{"compound": "Hf1 O4 Zn2", "space_group": "C2/m", "method": "HSE06 hybrid DFT", "volume [Å³ per atom]": 12.8}